DFT results

| Compound | Functional | Result |
|---|---|---|
| film of GeS (001) on SrIn<sub>2</sub>P<sub>2</sub> (0001) | r2SCAN+rVV10 | work of separation 0.93 J/m^2; d<sub>min</sub> (film–substrate) 2.53 Å; interface dipole potential step ΔV -0.08 eV |
| MgAl<sub>2</sub>O<sub>4</sub> (100)/Pb<sub>2</sub>ZrTiO<sub>6</sub> (110) [perovskite (100)] heterojunction | r2SCAN+rVV10 with HSE06 band edges | valence band discontinuity ΔE<sub>v</sub> (positive if higher in the film) -2.55 eV |
| film of tetragonal YSi<sub>2</sub> (001) on Au (100) | r2SCAN+rVV10 | work of separation 2.73 J/m^2; d<sub>min</sub> (film–substrate) 2.34 Å; ΔΦ (film relative to the substrate) -0.60 eV |
| V<sub>2</sub>C/Si (111) contact | r2SCAN | specific interfacial energy 1.35 J/m^2 |